{"formula": "tetragonal Cu₂SiO₄", "sg": "I4̄2d, #122", "case": "(001) plane strained biaxially by -0.8%", "xc": "PBEsol+DMFT", "largest lasting moment of a d shell in the paramagnet [μB]": 0.956, "largest instantaneous moment of a d shell [μB]": 0.980}